DFT results

Compound, Theory, Remark, Closest Rh separation at the energetically most favourable adsorption site [angstrom], "Perpendicular height over the clean surface's highest atom, in the most favorable site [angstrom]", Bader charge q in the most favorable site [e], Absolute Hirshfeld spin moment of the adatom at its most stable site [μ_B], E_hcp − E_fcc [eV]
isolated Ru adatom on Rh(111) under 1.5% biaxial tensile strain, DFT (PBEsol), functionals disagree on its spin, 2.33, 1.54, 0.17, 0.00, -0.232